Calculated properties

With r²SCAN on HSE06 geometries, we obtain for Na on Mg's site next to interstitial H in MgO in Fm-3m (charge -1, spin 1/2, about C3v symmetry) (remark: this charge is never the stable one) a total spin population on the H atoms of 0.52 electrons, a total spin population on the Mg atoms of 0.02 electrons, a total spin population on the Na atoms of 0.00 electrons and a total spin population on the O atoms of 0.45 electrons. Calculations on a Ga atom (bonded to 4 O at 1.81 to 1.91 Å) in amorphous In-Ga mixed oxide with a molar In-to-Ga ratio of 1:5 (pristine, quenched model 8) with r2SCAN (remark: such values missed their lab check; a learned potential made the glass) yield a ⁷¹Ga quadrupole coupling C_Q (eQV_zz/h) of -15.3 MHz and a quadrupolar asymmetry parameter ηQ of 0.89. With r2SCAN, we obtain for a near-interface Si vacancy with added H at HfSiO4 on Si(001) (depth 3.1 Å in the Si, upper (001) face against HfSiO4, interface 1) (remark: one site in one model; includes a wider rearrangement of the stack; the same calculation in HSE06 missed its lab check) a (0/-1) charge transition level above the Si VBM of 0.59 eV. With PBEsol on HSE06 geometries, we obtain for the (Al_In–N_O) defect complex in bixbyite In2O3 in Ia-3, #206 (charge +2, spin 1/2, on the In site with 6 O at a mean 2.19 Å, about C1 symmetry, nucleus: Al with 4 O at 1.85 to 1.96 Å and 1 N at 1.91 Å, part of the defect, 1.91 Å from the atom with the most spin) a ²⁷Al CQ of -5.11 MHz and a N↑ − N↓ in the atom's Voronoi cell of 0.003 electrons. Calculations on Nb/1H-WS2 free-standing monolayer with two adjacent top-face S monovacancies (one Nb atom) (as adsorbed, bottom-side approach) with r²SCAN+rVV10 (remark: this method missed its lab check) yield a height relative to the layer mid-plane (negative below) of -3.01 Å. With r²SCAN ΔSCF on r²SCAN+rVV10 geometries, we obtain for a Cl atom (bonded to Mo, and to Ta of the surface; Cl-Mo 2.44 Å, Cl-surface Ta 2.41 Å; one of 2 alike) of intact adsorbed MoCl5 on bare cubic TaN(100), distorted (coverage 0.65 per nm²) (remark: its lab check passed, but had no case like this; the thin slab distorts; the surface is metastable, as it has a lower form; may be in another magnetic state; the slab is probably too thin, so it may be 0.4 eV off) a BE(Cl 2p3/2) relative to the Fermi edge with single-line experimental calibration of 199.20 eV. Calculations on the point defect H_i in tetragonal gallium aluminum antimonide (GaAlSb2) in P-4m2, #115 (alloy with an ordered atomic arrangement) with r²SCAN+rVV10 with HSE06 band edges (remark: a lower state may be missing; spin-orbit coupling matters here, and is left out) yield a (+/-) defect level above the top of the valence band of 0.48 eV and a (+/-) defect level below the bottom of the conduction band of 0.61 eV. Calculations on an S atom (in C2H6OSSb; bonded to H and Sb) of the adsorbed product of the step O-Sb(OEt)2* + H2S → O-Sb(OEt)(SH)* + EtOH (earlier: Sb(OEt)3 binds at O-H and loses OEt as EtOH) on α-cristobalite SiO2(101) with 4.9 single silanols per nm² (coverage 0.61 per nm²) with r²SCAN ΔSCF on r²SCAN+rVV10 geometries (remark: its lab check passed, but had no case like this; the product may have lower forms; less sure, as electrons probably drifted into a level that the hole pulls down) yield an EB(S 2p3/2) (adsorbate-free surface E_vac = 0, calibrated to one experimental line) of 168.29 eV. Calculations on aqueous-phase silicon–nitrogen bond hydrolysis assisted by NH3 in silicon nitride modeled as the Si(NHSiH3)(NH2)2-NHSiH3 cluster (3 added explicit waters, c(etchant) = 1 mol/L, along the associative path) with r²SCAN-D4/SMD//B3LYP-D4 (remark: this method missed its lab check; the change with temperature is unreliable; ωB97M-V's Si-N barriers are far below those from measured etch rates) yield a log10 of the reaction rate per bond in 1/s from the Eyring equation at 80 °C with 1 M etchant of 3.0. With a mean-field microkinetic model on RPBE//rev-vdW-DF2 (worse than guessing on published processes), we obtain for thermally activated ALD of MoSi2 on the silicon-terminated (10-11) plane of its hexagonal form, dosing MoOCl4 and then Si2H6 (doses: 10 Pa for 2 s then 100 Pa for 10 s, with 5 s purges) (remark: this model missed its lab check; some by-products' volatility is assumed; saturation is unsure, as dense layers rebuild the surface; no growth of MoSi2, with solid MoCl2 favoured; that may be false, as this functional puts deposition too far uphill) a net Mo growth per cycle at 100 °C of -0.021 atoms/nm² and a net Si growth per cycle at 100 °C of -0.042 atoms/nm². Calculations on grain boundary diffusion of B along the Σ7 (321)[-111] symmetric tilt boundary in fcc Ir with RPBE (remark: the same calculation in r2SCAN missed its lab check) yield an activation energy for diffusion along [-111] (including any defect formation energy) of 0.87 eV, an activation energy for diffusion along [1-45] (including any defect formation energy) of 1.69 eV, a minimum activation energy over directions, referenced to bulk diffusion of -1.39 eV and a ΔQ + E_seg for the direction of lowest activation energy, with ΔQ = Qgb − Q_bulk of -2.88 eV. Calculations on AlAs in F-43m (in biaxial tension in (100), equal strains in the plane, free along its normal) with HSE06 on r²SCAN geometries (remark: on a coarse k-mesh that may miss the band edges) yield an Eg at the highest stress reached with r2SCAN of 0.00 eV. With HSE06, we obtain for niobium substituting for hafnium near the interface of amorphous HfO2 on amorphous SiO2 (a-HfO2 side, 0.2 Å from interface 2, site with 7 O nearest neighbors) (remark: one site in one model; this method missed its lab check) a Fermi contact coupling of 93Nb at the atom carrying the most spin, charge state -4 of -110.2 MHz. Calculations on one Sc-for-Si substitution 4.4 Å deep in tetragonal WSi2(112) with Si termination with BEEF-vdW on rescaled rev-vdW-DF2 geometries (remark: the same calculation in rev-vdW-DF2 missed its lab check on pure metals) yield a Sc_Si defect formation energy with chemical potentials from solid Sc and solid Si of 1.07 eV. Calculations on the recoil ejection of AlCl2 from the surface of bare α-Al2O3(0001) treated so that O is replaced by 2 Cl (5.1 per nm²) (outward normal recoil of the entire AlCl2 group, E = 4.294 eV (2 Al-Cl bonds to the substrate, Al depth 1.59 Å from the topmost atom), 1.37 nm² lateral cell, 0 K, 1 trajectory, ejected fragment = kicked atoms + ligands carried along − any that split off) with r²SCAN molecular dynamics (remark: may be off, as the trajectory didn't conserve energy well) yield a normal kinetic energy of the departing fragment at 20.04 fs of 3.36 eV, a normal kinetic energy of the departing fragment at 41.04 fs of 1.95 eV and a normal kinetic energy of the departing fragment at 74.04 fs of 0.48 eV. Calculations on the point defect Sb_Nb in hexagonal niobium silicide (NbSi2) in P6222, #180 (rich limits from the elemental reference phases or the onset of spontaneous vacancy formation, neglecting secondary compound phases) with RPBE on r²SCAN geometries (remark: not checked against measurements) yield a Sb impurity formation energy in the Nb-rich limit, referenced to bulk Sb of 5.59 eV and a Sb impurity formation energy in the Si-rich limit, referenced to bulk Sb of 4.02 eV. With r²SCAN+rVV10 with HSE06 band edges, we obtain for Bi on Al's site in In3AlAs4 in P-43m (an ordered alloy, in the growth that favours it most, with chemical potentials relative to the elements of 0 eV for Bi and -1.13 eV for Al) (remark: not checked against measurements) a defect formation energy at the valence band maximum (q = +2) of 0.38 eV, a defect formation energy at the valence band maximum (q = +1) of 0.54 eV, a defect formation energy at the valence band maximum (q = 0) of 1.19 eV, a defect formation energy at the valence band maximum (q = -1) of 3.12 eV and a ΔHf (EF = E_VBM + Eg/2) of 1.06 eV. Calculations on a C atom (in C8H20N2Si; bonded to 2 H, N and C; C-N 1.47 Å, C-C 1.52 Å; one of 2 alike) of reacted SiH2(NEt2)2 (split into C8H20N2Si (on O and Ru) and 2 × H (on Ru)) on O-precovered Ru(0001) (0.25 ML, hcp sites, 2×2) (surface concentration Γ = 0.57 nm⁻²) with RPBE ΔSCF on r²SCAN+rVV10 geometries (remark: not checked against measurements; other products may be lower) yield a core-level C 1s binding-energy shift (relative to C bonded to 2 H, N and C in gaseous SiH2(NEt2)2, after adding the adsorbate-free surface's work function) of -0.63 eV. With HSE06 on r²SCAN geometries, we obtain for one Y interstitial in carbon-doped oxide (SiCOH) with one in four bridges being CH2 (charge +2, Fermi level at the gap centre, ⟨lowest-energy site⟩ averaged over the simulation cells) (remark: not checked against measurements; the glass is a bond-switching model) a solution energy relative to an isolated Y atom of -2.97 eV. Calculations on the (Ge_Si–Hf_Si) defect complex in β-Si3N4 (charge state -2) with r2SCAN yield a partial charge q from Bader analysis of one N atom 3.4 Å away from the defect center, the lower in signed value of 2 types there of -2.33 e, a N QTAIM charge (single atom, 3.4 Å from the defect centre, higher-valued of 2 site types there) of -2.23 e, a Bader effective charge of an individual N atom at a distance of 3.6 Å from the defect center of -2.33 e, a Bader effective charge of an individual Si atom at a distance of 3.8 Å from the defect center of 3.11 e, a Bader effective charge of an individual Si atom at a distance of 3.9 Å from the defect center of 3.11 e and a Bader effective charge of an individual Si atom at a distance of 4.0 Å from the defect center of 3.11 e. Calculations on Sb-doped layered hexagonal AlN (4.17% of cation sites, layers held flat) (fully relaxed, single Al46Sb2N48 SQS) with r²SCAN+rVV10 yield a mean Bader charge on Al atoms of 2.52 e, a mean Bader charge on Sb atoms of 1.62 e and a mean Bader charge on N atoms of -2.49 e. Calculations on an O atom (bonded to 3 In at 2.02 to 2.12 Å) in amorphous In-Zn mixed oxide with a molar In-to-Zn ratio of 5:1 (pristine, quenched model 7) with r2SCAN (remark: such values missed their lab check; a learned potential made the glass) yield a ¹⁷O NMR quadrupolar coupling parameter C_Q of 4.64 MHz and a quadrupolar asymmetry parameter ηQ of 0.39. Calculations on the reaction TiCpCl3* → TiCpCl2* + Cl* on Si/Ti-terminated Ti5Si3(0001) with r²SCAN+rVV10//rev-vdW-DF2 (remark: this method puts whole depositions too far uphill; run without spin, with rev-vdW-DF2's change with spin added; the program warned about an electronic state; an adsorbate's ring lies on the surface, and has nearly left its metal) yield a ΔE_rxn (species adsorbed separately) of -2.61 eV. With PBEsol on rescaled r²SCAN geometries, we obtain for O at a vacancy trap on the Zr sublattice of cubic zirconium nitride (ZrN) in Fm-3m, #225 (vacancy creation plus O insertion beside 3 Zr and 4 N, H2O dissociating to supply O and give off H2, removed Zr at the pure element's chemical potential) (remark: not checked against measurements; a site further from the vacancy may bind it more) a heat of solution without zero-point correction of 5.44 eV and a solution energy including r2SCAN zero-point energy of 5.24 eV.